tetragonal LiCaBN₂ [#119]; N12; computed E_gap: 2.70 eV
hexagonal ScHfN [#187]; DFT (PBEsol); electronic density of states near the Fermi level (within about 0.2 eV): 0.374 states/eV per atom; G_H: 81.71 GPa; Hill Young's modulus E_H: 204.4 GPa; elastic constant C11: 317.8 GPa; elastic constant C12: 86.01 GPa; elastic constant C13: 49.02 GPa
monoclinic Zn₄SSeTe₂ [#8], +3% uniaxial strain along [010]; N12; strain energy: 4.286 meV/atom; stress along the uniaxial loading direction (positive for tension): 2.022 GPa
Na2AgCl3 [Immm], +2% biaxial strain in the (001) plane; rMGGAC; computed E_gap: 3.46 eV
orthorhombic KHg₂InSe₄ [#23]; DFT (PBEsol); volume: 30.1 Å3/atom
Co2InGe2 [C2/m]; HSE06 hybrid DFT; computed E_gap: 0.00 eV
La2VAsO8 [I-4m2]; HSE06 hybrid DFT (remark: doubtful: it includes the strain energy of another functional's geometry); enthalpy of mixing ΔH_mix from the I41/amd end members LaVO₄ and LaAsO₄: -0.336 meV/atom
CdSnSb2 [I-42d], +2.4% biaxial strain in the (100) plane; DFT-LDA; strain energy: 6.647 meV/atom; average in-plane normal stress (+ tensile, − compressive): 1.318 GPa
tetragonal Ta₂WC₂Si [#107]; DFT (PBEsol); computed E_gap: 0.00 eV
NiPdAg4 [Pmmm]; r2SCAN meta-GGA; enthalpy of formation: 0.10 eV per atom
SiGe [P3m1], +1.5% biaxial strain in the (0001) plane; PET-MAD-S 1.6 (machine-learned potential); volume: 21.9 Å3/atom
tetragonal K₂SrSnS₄ [#121], -4.5% biaxial strain in the (001) plane, other dimensions held; HSE06 hybrid DFT; computed E_gap: 3.51 eV
rhombohedral BaCrF₆ [#166], at 8 GPa; DFT (PBEsol); electronic density of states near the Fermi level (within about 0.2 eV): 0.875 states/eV per atom; spin polarisation near the Fermi level: 100 %; maximum spin magnetic moment on a single atom: 1.676 μB
orthorhombic Al₂Ga₂As₃Sb [#38]; WC; m_h* (harmonic average over directions): 0.111 m0
tetragonal TaRu₂RhAl₂ [#99]; revTPSS; volume: 14.1 Å3/atom
orthorhombic TiAl₂ [#65], -3% biaxial strain in the (100) plane, other dimensions held; DFT (PBEsol) (remark: without LO-TO splitting); maximum zone-center phonon frequency (no LO-TO splitting): 397 cm^-1
cubic Fr₂MoCuI₆ [#225]; PBEsol+U (remark: not the ground state); maximum spin magnetic moment on a single atom: 2.380 μB
Zr4GeC2S [P-6m2]; r2SCAN meta-GGA; D_calc: 6.380 g/cm3; average nearest-neighbor distance: 2.437 Å; a-axis length: 3.385 Å; average Zr-site bond length (3 nearest neighbors): 2.320 Å
trigonal Cd₂HgSSe₂ [#156]; N12; G_H: 16.46 GPa; Hill Young's modulus E_H: 44.57 GPa; elastic constant C11: 78.11 GPa; elastic constant C12: 39.42 GPa; elastic constant C13: 35.17 GPa; elastic constant C33: 82.49 GPa
monoclinic Al₂Ga₂SnSb₂Te [#5]; r2SCAN+rVV10 (remark: doubtful: it includes the strain energy of another functional's geometry); enthalpy of formation: -0.18 eV per atom
Ga4P2AsSb [P-4m2]; GFN1-xTB (tight binding); volume: 24.3 Å3/atom
MgPbSSe [P-6m2]; DFT-LDA; enthalpy of formation: -0.92 eV per atom
trigonal CsYSe₂ [#164]; r2SCAN meta-GGA; m_h* (harmonic average over directions): 0.497 m0
monoclinic InGa₂NSb₂ [#8]; revTPSS; electronic density of states near the Fermi level (within about 0.2 eV): 0.153 states/eV per atom